First-principles data

We ran r2SCAN+rVV10//rev-vdW-DF2 on CHC* + O* -> C2* + OH* on Ru (0001) (remark: not checked against measurements) and found that its reaction energy with each species adsorbed separately is 1.23 eV.
When Al(CH3)2F(ads) → Al(CH3)2(ads) + F(ads) on the Mo(111) surface is calculated with RPBE//rev-vdW-DF2 (remark: this method puts whole depositions too far uphill), the reaction energy with each species adsorbed separately is 0.39 eV.
We ran r2SCAN+rVV10//rev-vdW-DF2 on F atom transfer from adsorbed SiF2I to the Si-terminated (112) surface of tetragonal MoSi2, leaving SiFI* (remark: not checked against measurements) and found that its reaction energy with each species adsorbed separately is -0.22 eV.
We ran r2SCAN+rVV10//rev-vdW-DF2 on the reaction CH4* → CH3* + H* on Al-terminated θ-CuAl2(001) precovered with 4.1 CH3 per nm² (A = 1.46 nm²) (remark: not checked against measurements; the surface itself rearranges) and found that its reaction energy with each species adsorbed separately is 0.12 eV.
When the reaction phenol → OPh* + H* (by O-H scission) on amorphous Al2O3 with 7.2 OH per nm² (1.11 nm² cell) is calculated with HSE06-D3(BJ)//r2SCAN+rVV10 (remark: not checked against measurements; one patch of a glass that a learned potential made; the slab has a lower form), the final-state energy with products adsorbed, relative to reactants at infinite separation is -1.18 eV.
When N(CH3)3(ads) → CH3N(CH2)CH3(ads) + H(ads) on the Ir(111) surface is calculated with rev-vdW-DF2 (remark: not checked against measurements), the reaction energy with each species adsorbed separately is -0.29 eV.
When the reaction HfCl4 → HfCl4* (between the inhibitors) at a full inhibitor layer of (dimethylamino)trimethylsilane (bound by SiMe3(NMe2) → SiC5H14N* + ½ H2; 2.0 per nm²) on bare (0001) face of cobalt (supercell area of 1.47 nm²) is calculated with r2SCAN+rVV10 (remark: not checked against measurements; the inhibitors move aside, over an unknown barrier), the final-state energy with products adsorbed, relative to reactants at infinite separation is -2.07 eV.
When the reaction OH* + MeSO3H → O3SMe* + H2O (surface group's replacement) on hydroxylated bixbyite Y2O3(111), with 3.1 bridging OH per nm² (1.94 nm² cell) is calculated with r2SCAN+rVV10 (remark: not checked against measurements; the product isn't quite the equation's), the energy of reaction between isolated reactants and isolated products is -1.56 eV, the pre-desorption reaction energy, from separated reactants to adsorbed products is -2.66 eV and the desorption energy of the gas-phase product is 1.09 eV.